Computed values

| Crystal | Symmetry | Case | Functional | Remark | Result |
|---|---|---|---|---|---|
| β-Si3N4(0001) with 6.0 NH2 and 6.0 NH per nm² | - | band of the wag of NH2 bonded to Hf and Si (mixed with the twist of NH2 bonded to Hf and Si; the highest in wavenumber of 3 such; one mode per cell) at the reacting site before the step N-HfCl3* + N2H4 → N-HfCl2(NHNH2)* + HCl (earlier: HfCl4 binds at N-H and loses Cl as HCl), 1.5 nm² cell | r2SCAN+rVV10 | not checked against measurements | IR intensity per cell from the dynamic dipole normal to the surface 34 km/mol |
| 4H-silicon carbide | - | magnesium–arsenic complex (Mg_Si–As_Si), ground-state configuration in each charge state | HSE06 | its two charges lie on unlike sites or axes; not checked against measurements | donor level (1+/0) above E_v 0.42 eV; linear pressure coefficient of ε(+1/0) − E_VBM 0 meV/GPa; pressure coefficient of the depth of the (+1/0) charge transition level below the conduction band edge 2 meV/GPa |
| Re interstitial in a-Ru80P20 | - | relaxed from the largest voids, site-averaged | RPBE on r2SCAN geometries | not checked against measurements; a learned potential made the glass | solution energy with bulk rhenium as the reference state 0.80 eV; saddle-point solution energy of the lowest-barrier hop vs. bulk Re 1.95 eV |
| molybdenum phosphide | P-6m2 | dissolved Fe, Δμ_i ≤ 0 and vacancy E_f ≥ 0 as the only bounds on the rich limits, no limits from other compounds | RPBE on r2SCAN geometries | the same calculation in r2SCAN missed its lab check | equilibrium activation energy for diffusion by the Mo vacancy mechanism, relative to its most stable site (Mo-rich limit) 5.66 eV; equilibrium activation energy Q for diffusion via Mo vacancies in the P-rich limit, measured from its lowest-energy site 4.41 eV |
| IGZO | P2/m | nitrogen–magnesium complex (N_O–Mg_Zn), ordered cation arrangement, at the O site with 2 Ga and 2 Zn nearest neighbours, mean distance 1.99 Å, net magnetization 1 μB in charge state +2 and 0 μB in charge state +1, metastable structure in charge state +1 | DD-r2SCAN | one charge is never the lowest (negative U); the pair isn't bound at some charges; such values missed their lab check | classical (Franck-Condon) emission energy for radiative electron capture at charge +2 0.62 eV; vertical optical ionization energy, electron to the conduction band, initial charge state +1 3.36 eV; vertical photoluminescence energy for hole capture at charge +1 0.72 eV; vertical photoionisation energy for hole release from charge state +2 3.46 eV |
| rhombohedral LaAlO3 | R-3c | Mn migration by the interstitial mechanism, path: the lowest for long-range travel along one line, charge 0 | PBEsol | not checked against measurements | diffusion barrier 2.12 eV |
| a-InGaZnO (In:Ga:Zn = 2:1:1) | - | O atom (bonded to 2 In and 1 Ga; 3.08 Å from the defect) at interstitial H (charge -1; as H on metal; nearest metals In at 1.8 Å, Ga at 1.9 Å, Ga at 2.7 Å, Ga at 3.2 Å and In at 3.2 Å) | HSE06 on r2SCAN geometries | such values missed their lab check; a learned potential made the glass; the structure isn't a minimum in HSE06; usually not the lowest form at this charge; includes a lasting rearrangement of the glass | ¹⁷O C_Q 5.14 MHz |
| single Ni atom adsorbed on a free-standing 2H-MoS2 monolayer at +4% biaxial strain | - | - | dielectric-dependent range-separated hybrid r2SCAN | - | equilibrium charge state at midgap 0.00 e; stable charge state, max. 1 e; lowest accessible stable charge state q 0.00 e |
| bottom Pt(111) / wurtzite Al0.67Sc0.33N (0001) / top Pd(111) capacitor at short circuit | - | 8 cation planes thick, ordered alloy with zigzag chains of the rarer cation, fcc Pt and fcc Pd strained to fit the film, abrupt single-domain model, polarized toward the top interface | LDA on r2SCAN+rVV10 geometries | not checked against measurements | out-of-plane electric field in the film (negative when opposite to the polarization) 0.0 MV/cm |
| gaseous Si(NH2)(NMe2)3 | - | name: aminotris(dimethylamino)silane | binary-encounter-Bethe (BEB) theory on G0W0 levels//ωB97X-D3(BJ) | not checked against measurements | total electron ionization cross section at 70 eV 32.4 Å²; total electron ionization cross section at 100 eV 31.4 Å²; total electron ionization cross section at 200 eV 24.8 Å²; total electron ionization cross section at 500 eV 14.4 Å²; total electron ionization cross section at 1000 eV 8.73 Å² |
| SiMe3(NMe2) adsorbed on bare NiO(100) | - | 0.73 intact molecules per nm² | r2SCAN+rVV10 | not checked against measurements; no Hubbard U | adsorption energy E_ads (negative = exothermic) -1.45 eV |
| a-InGaZnO (In:Ga:Zn = 2:1:2) | - | In atom (bonded to 6 O; 3.76 Å from the defect) at interstitial H (charge -1; as H on metal; nearest metals In at 1.8 Å, Zn at 1.9 Å, Ga at 2.7 Å, Zn at 2.8 Å and In at 3.6 Å) | HSE06 on r2SCAN geometries | such values missed their lab check, which had only other elements; a learned potential made the glass; usually not the lowest form at this charge; includes a lasting rearrangement of the glass | QCC C_Q for In-115 104 MHz |
| amorphous In-Ga-Zn oxide (In:Ga:Zn = 1:1:4) | - | O atom (bonded to 1 In, 1 Ga and 1 Zn; 3.57 Å from the defect) at an O vacancy (charge +2; the missing O was bonded to 1 In and 2 Zn; nearest metals Zn at 1.9 Å, Zn at 2.2 Å, Zn at 2.6 Å, In at 3.0 Å and In at 3.4 Å) | LAK on r2SCAN geometries | such values missed their lab check; a learned potential made the glass | ¹⁷O C_Q 3.71 MHz |
| substitutional nitrogen impurity (N_O) in an amorphous oxide of In and Zn in the atomic ratio 5:1 | - | site-averaged value | HSE06 | a learned potential made the glass; not checked against measurements, and a related check on crystals missed; the RPA puts such levels lower in energy | transition level (1+/1-) below E_c 0.13 eV |
| uncharged aqueous species [Sn(CH2N5)(OH)(H2O)2] | - | distorted seesaw, singlet, ligand bound by 1 ring N; ligand, in any protonation state: 5-aminotetrazolate | ωB97M-V/SMD//B3LYP-D4 with no outer waters | - | highest occupied molecular orbital (HOMO) energy -9.092 eV; LUMO energy (may be a diffuse state) 0.729 eV; continuum solvation free energy ΔG_solv -122.4 kJ/mol; electric dipole moment 12.06 D |
| AlH(CH3)2* → Al(CH3)2* + H* on Co-precovered Al/Co-terminated CoAl(110) (17.6 Co/nm²) | - | slab cell with a surface area of 0.91 nm² | RPBE//rev-vdW-DF2 | may include the slab's own magnetism; no saddle, as the path falls straight to the products; a reactant or product has no intact minimum; further bonds break past the saddle | maximum energy along the proposed reaction path, relative to the gas-phase reactant -0.15 eV |
| reaction Al(C2H5)(dmap)* → Al(dmap)* + C2H5* on Al/Cu-terminated θ-CuAl2(101) | - | dmap: 1-dimethylamino-2-propoxide | harmonic transition-state theory on rev-vdW-DF2 | this method missed its lab check on barriers | decadic logarithm of the forward rate coefficient in s⁻¹ at 200 °C 2.5; decadic logarithm of the forward rate coefficient in s⁻¹ at 300 °C 4.2; decadic logarithm of the forward rate coefficient in s⁻¹ at 400 °C 5.4; log10 of the reverse rate constant in s⁻¹ at 300 °C, per site at unit coverages 5.0 |
| the aqueous cleavage of the Si-Si bond of SiH2(SiH3)-SiH3 (a cluster model of silicon) by water | - | 1 further explicit water, in pure water, direct path with no adduct | ωB97M-V/C-PCM//B3LYP-D4 | this method missed its lab check; the change with temperature is unreliable | lg(k/s⁻¹) per bond from Eyring theory in pure H2O at 80 °C -12.1; lg(k/s⁻¹) per bond from Eyring theory in pure H2O at 160 °C -8.7 |
| BTO | P4mm | tetragonal perovskite, pulled along [101] with every other stress component zero | r²SCAN | in r2SCAN the structure is unstable, or nearly so, even before it's strained; past the peak, where the crystal may have given way | strain energy at 12.8% tensile strain 54.4 meV/atom |
| H-terminated Si(110) (one H per surface Si atom) | - | etch step (*Si)(*SiH)2Si• + NF3(g) → (*Si)(*SiH)2SiF + NF2(g) (the dangling bond taking F from NF3), A_cell = 1.25 nm² | r2SCAN+rVV10 | - | change in the slab's outward dipole per simulation cell on going from the unreacted surface to the saddle point 0.01 e Å; net charge on the reacting Si atom at the transition state from Hirshfeld population analysis 0.05 e; net charge on the reacting N atom at the transition state from Hirshfeld population analysis 0.20 e; net charge on the reacting F atom at the transition state from Hirshfeld population analysis -0.12 e; outward dipole difference per cell, μ_final − μ_initial, between the surfaces after and before the step, with any gaseous product desorbed -0.09 e Å |
| amorphous SiO2 with 4.1 F per nm² | - | etch step (*O)2SiF2 + HF(g) → (*O)SiF3 + *OH (HF breaking the Si-O back bond; once the site has reacted with 1 HF), at the Si that starts bonded to F at 1.56, F at 1.57, O at 1.60 and O at 1.60 Å, whose 1.60 Å bond breaks, 1.45 nm² cell | rev-vdW-DF2//r2SCAN+rVV10 | not checked against measurements; one patch of a glass that a learned potential made; one site of one small amorphous model; the surface is metastable, as it has a lower form | adsorption energy E_ads before reaction (negative = exothermic) -0.31 eV; energy change on forming the product from the separated reactants -0.33 eV; reaction energy from separated reactants to product at the most favorable site found -0.63 eV |
| Ti substituting for Mo at the coincidence interface of tetragonal MoSi2(110) with Ti-terminated TiN(111) | - | Γ = 1/0.71 atoms/nm², 4:9 interface supercell, twisted by 0.1°, TiN lattice strained 0.9% and 0.6% | r²SCAN | this method missed its lab check; an idealized interface, with no sites tried inside the TiN; may not be fully relaxed; the conductor would break within itself first | Rice-Wang embrittlement energy per solute atom, signed negative for embrittlers and positive for cohesion enhancers, solute ending up on the TiN fracture surface 2.00 eV; change in work of separation per unit area, solute on the TiN fracture surface 0.45 J m-2 |
| cation-codoped polar orthorhombic Hf0.5Zr0.5O2 containing Sr (3.12% of cation sites) and Ta (6.25% of cation sites) | - | cell and ions relaxed to zero stress, single Zr15Hf14Ta2SrO64 SQS cell | HSE06 | not checked against measurements | lattice constant a 5.267 Å; lattice constant b 5.052 Å; unit-cell dimension along the c axis 5.083 Å |
| polar orthorhombic (Pca21) Hf0.5Zr0.5O2 with Mg on 6.25% of the cation sites and compensating vacancies on 3.12% of the O sites | - | Hf15Zr15Mg2O62 SQS supercell, one configuration, matched to the polar phase's (001) plane at 0% biaxial strain, own lowest-energy orientation | r2SCAN+rVV10 | not checked against measurements | calculated bandgap (counting any defect levels) 4.26 eV |
| MoCl4* dissociation to MoCl3* + Cl* on NH/Mo(321) with 12.6 NH species/nm² | - | slab cell with a surface area of 1.11 nm² | harmonic transition-state theory on rev-vdW-DF2 | this method missed its lab check on clean surfaces' barriers; it may split as it lands; may be too fast, as any rise to the separated fragments isn't counted | decadic logarithm of the forward rate coefficient in s⁻¹ at 200 °C 2.7; decadic logarithm of the forward rate coefficient in s⁻¹ at 300 °C 4.4; decadic logarithm of the forward rate coefficient in s⁻¹ at 400 °C 5.7 |
| indium on the hafnium site near the interface of a-HfO2 on a-InGa3Zn2O8 | - | within a-HfO2, 5.7 Å beyond interface 1, first shell of 7 O | TASK | one site in one model; involves a charge at which the stack's own anions bond to each other; the same calculation in HSE06 missed its lab check | effective correlation energy U_eff at charge state 0 -0.41 eV |
| the reaction OC(O)CHC(O)O* → OC(O)CC(O)O* + H* on Pt(111) | - | - | optB88-vdW//rev-vdW-DF2 | not checked against measurements | ΔE_rxn (species adsorbed separately) 0.17 eV |
| clean Ta(110) | - | surface Ta atom (bonded to H and 10 Ta, and to Si of the adsorbate; 0.1 Å above the adsorbate-free surface's top heavy atom; one of 2 alike) beside the adsorbed product of the step SiH2Cl2 → SiH2Cl* + Cl*, coverage 0.81 × 10¹⁴ cm⁻² | r2SCAN+rVV10 | the product may have lower forms | bond length d(Ta-H) 1.92 Å; shortest Ta–Ta bond 2.78 Å; maximum bond distance r_max(Ta–Ta) 3.37 Å; d(Ta–Si_ads) 2.57 Å |
| polar orthorhombic (Pca21) Hf0.5Zr0.5O2 with Ho on 6.25% of the cation sites and compensating vacancies on 1.56% of the O sites | - | stress-free, one quasi-random Hf15Zr15Ho2O63 cell, uniform polarization reversal through the tetragonal structure | LDA | the same calculation in r2SCAN+rVV10 missed its lab check; real films switch at far lower fields | intrinsic coercive field from max. dE/dP along the path, forward switching 9.6 MV/cm; intrinsic coercive field from the maximum slope of the switching path, backward 8.1 MV/cm |
| TaCl5(ads) on Al3Ta(110) (Al-term., 7.2 CH3/nm² preadsorbed) | - | slab cell with a surface area of 1.4 nm² | optB88-vdW//rev-vdW-DF2 | the same calculation in rev-vdW-DF2 missed its lab check on clean surfaces; an adsorbed state may be short-lived; the layer has a lower arrangement that the search missed; it binds differently on the clean surface | adsorption energy relative to that on the clean surface (positive = destabilized) 1.70 eV |
| amorphous gallium zinc oxide with an atomic Ga:Zn ratio of 5:1 | - | Ga atom (neighbours O at 1.83, 1.83, 1.84 and 1.85 Å; nearest metal Ga at 3.03 Å; 2.19 Å from the defect) at an O vacancy (charge +2; the missing O was bonded to 3 Ga; nearest metals Ga at 2.0 Å, Ga at 2.2 Å, Ga at 2.2 Å, Ga at 3.1 Å and Ga at 3.6 Å) | r²SCAN | not checked against measurements; a learned potential made the glass; without the cell's charged background, about 0.2 eV higher per unit of positive charge; with the core hole its sign may differ | initial-state Ga 1s core-level binding energy shift relative to the Ga average in the defect-free film 0.55 eV; defect-induced initial-state shift in the Ga 1s binding energy of the same atom 0.81 eV |
| gas-phase ligand exchange between Al(C2H5)3 and SiCl(CH3)3 to form Al(C2H5)2Cl and Si(CH2CH3)(CH3)3 | - | - | transition-state theory with Eckart tunneling on r2SCAN-D4//ωB97X-D3(BJ) | not checked against measurements | log₁₀ of the second-order rate constant (cm³ molecule⁻¹ s⁻¹) in the infinite-pressure limit at 100 °C -27.4; log₁₀ of the second-order rate constant (cm³ molecule⁻¹ s⁻¹) in the infinite-pressure limit at 200 °C -25.0; log₁₀ of the second-order rate constant (cm³ molecule⁻¹ s⁻¹) in the infinite-pressure limit at 300 °C -23.4; log₁₀ of the second-order rate constant (cm³ molecule⁻¹ s⁻¹) in the infinite-pressure limit at 400 °C -22.3 |